Computed values

An O atom (bonded to 1 In, 1 Ga and 2 Zn at 1.83 to 2.61 Å) in low-density non-crystalline InGaZnO4 (mass density 5.53 g/cm³) (defect-free, quenched sample 7) was studied in r²SCAN with semicore states (remark: such values missed their lab check; a learned potential made the glass), where its ¹⁷O C_Q equals 2.85 MHz.